Computed values

With r2SCAN-D4//ωB97X-D3(BJ), we obtain for the gas-phase dissociative electron attachment e⁻ + YCl2(OtBu) → YCl(OtBu) + Cl⁻ (remark: not checked against measurements) an E_th (thermochemical, 0 K) of 1.71 eV.
Calculations on the gas-phase dissociative ionization e⁻ + ScCl3(thf) → ScCl3⁺ + THF + 2 e⁻ (thf: tetrahydrofuran) with PBE0-D3(BJ)//ωB97X-D3(BJ) (remark: not checked against measurements) yield an E_th (thermochemical, 0 K) of 12.35 eV.
Calculations on the gas-phase dissociative ionization e⁻ + Zr(OMe)4(NHMe2) → Zr(OMe)3(NHMe2) + OCH3⁺ (rearranged) + 2 e⁻ with ωB97M-V//ωB97X-D3(BJ) (remark: not checked against measurements) yield an E_th (thermochemical, 0 K) of 12.00 eV.
Calculations on the gas-phase dissociative ionization e⁻ + CrO2(OH)(OiPr) → CrO2(OiPr) + OH⁺ + 2 e⁻ with r2SCAN-D4//ωB97X-D3(BJ) (remark: not checked against measurements; the double hybrid and the other functionals disagree) yield an E_th (thermochemical, 0 K) of 16.81 eV.
Calculations on the gas-phase dissociative electron attachment e⁻ + Sb(SiMe3)Cl2 → SbCl2⁻ + SiMe3 with B2GP-PLYP-D3(BJ)//ωB97X-D3(BJ) (remark: not checked against measurements; a ground state's spin is unsure) yield an E_th (thermochemical, 0 K) of 0.77 eV.
With CCSD(T)//ωB97X-D3(BJ), we obtain for the gas-phase ion-pair formation e⁻ + MoEtCl4 → MoCl4⁻ + C2H5⁺ + e⁻ (remark: not checked against measurements; some of this molecule's thresholds have a large triples correction) an E_th (thermochemical, 0 K) of 6.33 eV.
Calculations on the gas-phase dissociative ionization e⁻ + Cu(nacnac)(PF3) → Cu(nacnac) + PF3⁺ + 2 e⁻ (nacnac: N,N'-dimethyl-2,4-pentanediiminato) with B2GP-PLYP-D3(BJ)//ωB97X-D3(BJ) (remark: not checked against measurements) yield an E_th (thermochemical, 0 K) of 12.70 eV.
With r2SCAN-D4//ωB97X-D3(BJ), we obtain for fragmentation of the vapor-phase WCl5(py) complex on electron capture into a WCl5⁻ ion and a pyridine molecule (py: pyridine) (remark: not checked against measurements) an E_th (thermochemical, 0 K) of -1.84 eV.
Calculations on the gas-phase ion-pair formation e⁻ + GeCl2(OiPr) → GeCl2⁻ + OiPr⁺ (rearranged) + e⁻ with CCSD(T)//ωB97X-D3(BJ) (remark: not checked against measurements) yield an E_th (thermochemical, 0 K) of 6.10 eV.
Calculations on the gas-phase dissociative electron attachment e⁻ + MoO2(NH2)(iPr-amd) → MoO2(iPr-amd)⁻ + NH2 (iPr-amd: N,N'-diisopropylacetamidinato) with ωB97M-V//ωB97X-D3(BJ) (remark: not checked against measurements) yield an E_th (thermochemical, 0 K) of 1.50 eV.
With B2GP-PLYP-D3(BJ)//ωB97X-D3(BJ), we obtain for the gas-phase dissociative electron attachment e⁻ + LaCp2H → LaCpH + Cp⁻ (remark: not checked against measurements) an E_th (thermochemical, 0 K) of 2.72 eV.
Calculations on the gas-phase dissociative electron attachment e⁻ + MnCp(CO)2(N2) → MnCp(CO)2⁻ + N2 with B2GP-PLYP-D3(BJ)//ωB97X-D3(BJ) (remark: not checked against measurements; the double hybrid and the other functionals disagree; spin-contaminated) yield an E_th (thermochemical, 0 K) of 0.90 eV.
With PBE0-D3(BJ)//ωB97X-D3(BJ), we obtain for the gas-phase dissociative electron attachment e⁻ + TeMe(NiPr2) → TeMe + NiPr2⁻ (remark: not checked against measurements) an E_th (thermochemical, 0 K) of 1.00 eV.
Calculations on the gas-phase ion-pair formation e⁻ + Pt(OH)(Me-amd) → Pt(OH)⁻ + Me-amd⁺ (rearranged) + e⁻ (Me-amd: N,N'-dimethylacetamidinato) with B2GP-PLYP-D3(BJ)//ωB97X-D3(BJ) (remark: not checked against measurements) yield an E_th (thermochemical, 0 K) of 10.32 eV.
With B2GP-PLYP-D3(BJ)//ωB97X-D3(BJ), we obtain for the reaction La(OAc)3(g) + e⁻ → La(OAc)2⁺(g) + OAc(g) + 2e⁻ (remark: not checked against measurements) an E_th (thermochemical, 0 K) of 10.93 eV.
With ωB97M-V//ωB97X-D3(BJ), we obtain for the gas-phase dissociative ionization e⁻ + PMe2(tBu) → PMe2 + tBu⁺ + 2 e⁻ (remark: not checked against measurements) an E_th (thermochemical, 0 K) of 9.43 eV.
Calculations on the gas-phase dissociative ionization e⁻ + PMe2(OiPr) → PMe2 + OiPr⁺ (rearranged) + 2 e⁻ with r2SCAN-D4//ωB97X-D3(BJ) (remark: not checked against measurements) yield an E_th (thermochemical, 0 K) of 9.06 eV.
With B2GP-PLYP-D3(BJ)//ωB97X-D3(BJ), we obtain for the gas-phase dissociative ionization e⁻ + SbH2(NHtBu) → SbH(NHtBu)⁺ + H + 2 e⁻ (remark: not checked against measurements) an E_th (thermochemical, 0 K) of 9.16 eV.
Calculations on the gas-phase dissociative ionization e⁻ + Hf(NiPr2)(OMe)3 → Hf(OMe)3 + NiPr2⁺ (rearranged) + 2 e⁻ with r2SCAN-D4//ωB97X-D3(BJ) (remark: not checked against measurements) yield an E_th (thermochemical, 0 K) of 8.44 eV.
Calculations on the gas-phase ion-pair formation e⁻ + SiCl(NMe2)2 → SiCl(NMe2)⁻ + NMe2⁺ (rearranged) + e⁻ with CCSD(T)//ωB97X-D3(BJ) (remark: not checked against measurements) yield an E_th (thermochemical, 0 K) of 7.48 eV.
With ωB97M-V//ωB97X-D3(BJ), we obtain for Cl⁻ loss from gaseous MoCl5(thf) upon electron attachment to leave MoCl4(thf) (thf: tetrahydrofuran) (remark: not checked against measurements) an E_th (thermochemical, 0 K) of -1.98 eV.
Calculations on the gas-phase dissociative ionization e⁻ + CrO2(OH)(OiPr) → CrO(OH)(OiPr) + O⁺ + 2 e⁻ with ωB97M-V//ωB97X-D3(BJ) (remark: not checked against measurements; the double hybrid and the other functionals disagree) yield an E_th (thermochemical, 0 K) of 17.72 eV.
Calculations on the gas-phase dissociative ionization e⁻ + SeMe(tBu) → Se(tBu) + CH3⁺ + 2 e⁻ with PBE0-D3(BJ)//ωB97X-D3(BJ) (remark: not checked against measurements) yield an E_th (thermochemical, 0 K) of 12.63 eV.
With PBE0-D3(BJ)//ωB97X-D3(BJ), we obtain for the gas-phase dissociative ionization e⁻ + ScCl2(OtBu) → ScCl2 + OtBu⁺ (rearranged) + 2 e⁻ (remark: not checked against measurements) an E_th (thermochemical, 0 K) of 11.03 eV.